{"formula": "H3PO2", "sg": "P21", "xc": "optB86b-vdW", "ρ [g cm⁻³]": 1.86, "energy above the lowest-energy combination of other phases [meV atom⁻¹]": 49, "experiment": "H3PO2 (phase not stated): density 1.49 g/cm³ (298 K)"}
{"formula": "LiBeSi3N5", "sg": "Cm", "xc": "r²SCAN", "atomic volume [Å^3/atom]": 9}